First-principles data

crystal	symmetry	system	method	remark	⁵³Cr isotropic HFCC a_iso [MHz]	⁵³Cr dipolar hyperfine coupling A_dip (A∥ = A_iso + 2A_dip) [MHz]
tetragonal SrTiO₃	I4/mcm	Ti-site Cr (Cr_Ti), charge 0, spin 1, about C1 symmetry, nucleus: Cr with 6 O at 1.80 to 2.01 Å, part of the defect and with the most spin	DD-PBE0 on HSE06 geometries	transition-metal guests' couplings missed their lab check; some of the distortion may be the host's own; the orbital term is left out, and may be large	28.6	-12.9
zinc-blende SiGe	F-43m	Si-site Cr (Cr_Si), an ordered alloy, charge 0, spin 1, about Td symmetry, nucleus: Cr with 4 Ge at 2.48 Å, part of the defect and with the most spin	PBEsol on HSE06 geometries	transition-metal guests' couplings missed their lab check; may be spin-contaminated; the orbital term is left out, and may be large	12.1	0.00